DFT results

Ge3Cl4F4 (space group C2)
functional: r2SCAN+rVV10
net spin moment: 0.00 μB per atom

AlW2Nb (space group P42/mmc)
functional: PBEsol
net spin moment: 0.00 μB per atom

La2NF (space group R-3m)
functional: r2SCAN+rVV10
net spin moment: 0.00 μB per atom

Cd5Au3Ti4 (space group P4/mmm)
functional: r2SCAN+rVV10
net spin moment: 0.00 μB per atom

TaCsF6 (space group R-3)
functional: r2SCAN
net spin moment: 0.00 μB per atom

NbSbO4 (space group Cc)
functional: r2SCAN
net spin moment: 0.00 μB per atom

K2P2O5F2 (space group C2/c)
functional: r2SCAN+rVV10
net spin moment: 0.00 μB per atom

NbCl2F2 (space group Immm)
functional: r2SCAN+D4
net spin moment: 0.00 μB per atom

HfCu2Tl2Se4 (space group C2/m)
functional: r2SCAN+rVV10
net spin moment: 0.00 μB per atom

SnCuNd3S7 (space group P63)
functional: PBEsol
remark: 4f moments left out
net spin moment: 0.00 μB per atom

Y2GeI2 (space group R-3m)
functional: r2SCAN+D4
net spin moment: 0.00 μB per atom

cubic VSrO3 (space group Pm-3m)
functional: r2SCAN
net spin moment: 0.20 μB per atom

rhombohedral Cr2S3 (space group R-3)
functional: r2SCAN+rVV10
remark: the magnetic order is undecided
net spin moment: 0.00 μB per atom

YMgCCl (space group P-3m1)
functional: HSE06+D3
net spin moment: 0.00 μB per atom

LiSbTe2 (space group R-3m)
functional: HSE06+D3
net spin moment: 0.00 μB per atom

YGeTe4 (space group P4/nmm)
functional: r2SCAN+D4
net spin moment: 0.00 μB per atom

Ca2Ge2Bi (space group P4/mbm)
functional: r2SCAN
net spin moment: 0.00 μB per atom

La2GeI2 (space group P-3m1)
functional: PBE
net spin moment: 0.00 μB per atom

AuAc (space group Cmcm)
functional: r2SCAN
net spin moment: 0.00 μB per atom

MoTiH4 (space group R-3m)
functional: r2SCAN
net spin moment: 0.00 μB per atom

ZnMgLi2Sb2 (space group Pmc21)
functional: HSE06
net spin moment: 0.00 μB per atom

HgPbNa2Te4 (space group I-42m)
functional: r2SCAN
net spin moment: 0.00 μB per atom

Sr(N3)2 (space group C2/m)
functional: r2SCAN+rVV10
net spin moment: 0.00 μB per atom

LiMgB (space group Pnma)
functional: r2SCAN
net spin moment: 0.00 μB per atom

Ti2DyO5 (space group Pbam)
functional: r2SCAN
remark: 4f moments left out
net spin moment: 0.00 μB per atom

ThLi2F6 (space group Fm-3m)
functional: HSE06
net spin moment: 0.00 μB per atom

Si3H2S (space group P21/m)
functional: HSE06+D3
net spin moment: 0.00 μB per atom

TaO4Cl (space group P2)
functional: r2SCAN+rVV10
net spin moment: 0.00 μB per atom

InMg2Li2 (space group R-3m)
functional: PBE
net spin moment: 0.00 μB per atom

MoTaLiO6 (space group P31c)
functional: r2SCAN
net spin moment: 0.00 μB per atom

MgCs4Ge3Cl12 (space group R3m)
functional: r2SCAN+rVV10
net spin moment: 0.00 μB per atom

CeNa2P2 (space group P-3m1)
functional: r2SCAN
net spin moment: 0.00 μB per atom